First-principles data

We ran EV93 on Se substituting for Cl in Rb2AuCl (R-3m) (1 in 7) (remark: doubtful: differences from other cells or methods may come from unequal k-meshes, smearings or other settings) and found that its largest local spin magnetic moment μ_spin is 0.504 μB. We ran r²SCAN+SOC on trigonal Hf6In2N (P-3m1) and found that its volume per atom is 19.5 Å³ per atom. We ran MS0 on the (110) surface of RbAuSeS2 (C2/c) (10.9 Å film) and found that its EA is 3.29 eV. We ran DFT (r2SCAN) on the (100) tetragonal LaCu2InGe surface (P4/nmm) (8.5 Å film) and found that its electronic density of states near the Fermi level (within about 0.2 eV) is 0.631 states/eV per atom.